r²SCAN+rVV10 gives a free-standing (100) film of 6 cation layers cut from polar orthorhombic (Pca21) HfO2 (polar axis c, 1×2 cell, bare, doped with 2 In for Hf and 1 O vacancy per 51 Å² cell, dopants in the outermost cation layer) (remark: not checked against measurements; the doped film is only metastable) an average effective coordination number of In of 4.2, a ⟨d_bond⟩ of In of 2.066 Å, an average Bader charge of In of 1.88 e, a min. In–In pair distance of 3.61 Å, a d_min(In–V_O) of 2.43 Å and an avg. bond-vector change (far from dopants) of 0.01 Å.